DFT results

Within MACE-MPA-0 (machine-learned potential), tetragonal PdIn2 [No. 140] (biaxial ε∥ = +1.6%, (100) plane) is found to have a volume of 21.5 Å³ per atom.
CsGaSbH [P3m1] was studied in PET-OMat-S (machine-learned potential), where its shear modulus (Hill average) equals 12.16 GPa, its Young's modulus (Hill average) equals 31.06 GPa, its elastic constant C11 equals 51.12 GPa, its elastic constant C12 equals 13.72 GPa, its elastic constant C13 equals 14.77 GPa and its elastic constant C33 equals 28.09 GPa.
Within GFN1-xTB (tight binding), monoclinic TiZr2S2Se4 [No. 12] (biaxial ε∥ = +1.5%, (010) plane) (remark: doubtful: it relaxed to a cell whose proportions differ from the given one's by over 8%) is found to have a volume of 21.6 Å³ per atom.
rhombohedral Ta2VMo2 [No. 166] was studied in HISS, where its volume equals 15.8 Å³ per atom.
tetragonal NaK2F3 [No. 139] was studied in PET-MAD-S 1.6 (machine-learned potential), where its shear modulus (Hill average) equals 20.65 GPa, its Young's modulus (Hill average) equals 52.18 GPa, its elastic constant C11 equals 63.00 GPa, its elastic constant C12 equals 32.94 GPa, its elastic constant C13 equals 14.24 GPa and its elastic constant C33 equals 81.80 GPa.
LaNi2In2B [P4/mmm] was studied in SOGGA, where its volume equals 16.9 Å³ per atom.
Within PBEsol, Ru3Zn2Si [Cmmm] is found to have a bulk modulus of 224 GPa.
rhombohedral PbSc2RuO6 [No. 146] (biaxial ε∥ = +1%, (0001) plane) was studied in SevenNet-l3i5 (machine-learned potential), where its energy relative to the unstrained cell equals 1.741 meV/atom and its mean in-plane stress, positive in tension equals 2.143 GPa.
Within optB88-vdW, cubic Pt7Ni [No. 225] (biaxial ε∥ = +1%, (001) plane) is found to have a density of states within about 0.2 eV of the Fermi level of 1.745 states/eV per atom, a spin polarisation near the Fermi level of -24.50 % and a largest spin moment on one atom of 0.863 μB.
tetragonal Co8SiGe [No. 83] was studied in PBEsol, where its calculated band gap equals 0.00 eV.
TiTaMnIr [F-43m] was studied in PBEsol (remark: without LO-TO splitting), where its highest zone-center phonon frequency equals 242 cm⁻¹.
orthorhombic TaVIr2O8 [No. 71] (biaxial ε∥ = -0.5%, (001) plane) was studied in HISS, where its calculated band gap equals 0.00 eV.
Within HSE06, rhombohedral Al3InS6 [No. 146] (cell parameters taken from Sc3InS6) is found to have a calculated smallest direct gap of 2.002 eV.
L10 VPt (biaxial ε∥ = +4.5%, (100) plane) was studied in vdW-DF2, where its lowest optical phonon at the zone centre (negative if imaginary) equals 101.8 cm⁻¹.
Within PBEsol, orthorhombic NbAu5 [No. 65] is found to have a lowest optical phonon at the zone centre (negative if imaginary) of 62.16 cm⁻¹.
Within PBEsol, In2Al2PSb3 [P3m1] (on the lattice of In2Ga2PSb3) is found to have a calculated band gap of 0.00 eV.
In5P2Sb3 [R3m] was studied in GAM, where its volume equals 33.5 Å³ per atom.
Within MS-PBEl, Ta2GaC MAX phase [P63/mmc] is found to have a density of states within about 0.2 eV of the Fermi level of 0.372 states/eV per atom.
orthorhombic InGa3PSb2As [No. 25] (-3% [001] uniaxial strain, lateral dimensions fixed) was studied in SevenNet-l3i5 (machine-learned potential) (remark: without LO-TO splitting), where its highest zone-center phonon frequency equals 328 cm⁻¹.
rhombohedral zinc tin arsenide [No. 160] was studied in HSE06, where its formation energy equals -0.23 eV per atom. Experimentally, ZnSnAs2 (I-42d) has a formation enthalpy of -58.6 kJ/mol.
In2AsPSe6Te2 [P1] was studied in PBEsol (remark: doubtful), where its static dielectric constant equals 24.9.
orthorhombic SrCuO2 [No. 65] was studied in r2SCAN+D3(BJ)-ATM, where its density of states within about 0.4 eV of the Fermi level equals 0.182 states/eV per atom.
Ti4Mo [C2/m] was studied in r2SCAN, where its calculated band gap equals 0.00 eV.
monoclinic Ir2Hg5 [No. 12] was studied in HSE06 (remark: without LO-TO splitting), where its highest zone-center phonon frequency equals 173 cm⁻¹.